Computed values

Formula, Case, Functional, Remark, ⁶⁷Zn NMR quadrupolar coupling parameter C_Q [MHz], η (EFG)
melt-quenched amorphous InGaZnO4 (quench rate 270 K/ps), "Zn atom (bonded to 4 O; 3.92 Å from the defect) at an O vacancy (charge +2; the missing O was bonded to 2 Ga and 1 Zn; nearest metals Ga at 2.1 Å, Ga at 2.7 Å, Zn at 2.7 Å, Ga at 3.4 Å and Zn at 3.9 Å)", DFT (r2SCAN), such values missed their lab check; a learned potential made the glass, -26.3, 0.10
amorphous In-Ga-Zn-O (In:Ga:Zn = 3:1:2), "Zn atom (bonded to 5 O; 3.97 Å from the defect) at interstitial H (charge -1; as H on metal; nearest metals In at 1.7 Å, Ga at 1.9 Å, Zn at 2.9 Å, Ga at 3.0 Å and Ga at 3.2 Å)", DFT (r2SCAN), such values missed their lab check; a learned potential made the glass; usually not the lowest form at this charge, 12.7, 0.74
amorphous In-Ga-Zn-O (In:Ga:Zn = 1:3:6), "Zn atom (neighbours O at 1.97, 2.04 and 2.12 Å; H at 1.58 Å; nearest metal Zn at 2.78 Å; 1.58 Å from the defect) at an O vacancy holding two H (charge 0; as two H on metals; the missing O was bonded to 1 Ga and 3 Zn; nearest metals Ga at 1.9 Å, Zn at 2.0 Å, Zn at 2.0 Å, Zn at 2.3 Å and Ga at 3.4 Å)", LAK on r2SCAN geometries, "such values missed their lab check; a learned potential made the glass; the sign means little, as η is near 1", 35.1, 0.88
amorphous Ga-Zn-O with Ga:Zn = 1:2, "Zn atom (bonded to 3 O; to 4 O without the defect; 2.89 Å from the defect) at interstitial H (charge -1; as H on metal; nearest metals Ga at 1.5 Å, Zn at 2.2 Å, Zn at 2.3 Å, Zn at 2.9 Å and Zn at 3.4 Å)", DFT (r2SCAN), such values missed their lab check; a learned potential made the glass; usually not the lowest form at this charge, 45.8, 0.67